With r2SCAN on HSE06 geometries, we obtain for the Sr_{Hf}–Ta_{Hf} pair in monoclinic HfO2 (P21/c, monoclinic) (charge 0, spin 1/2, about C1 symmetry, nucleus: O with 1 O at 2.08 Å and 4 Hf at 2.19 to 2.46 Å, 2.08 Å from the atom with the most spin) a ¹⁷O nuclear quadrupole coupling e²Qq/h of -6.13 MHz and an integrated spin magnetization in the atom's Voronoi volume of 0.413 electrons.